Compound; Symmetry; Method; Electron effective mass m* [m_e]
GeSSe; P3m1; r2SCAN+D3(BJ); 0.38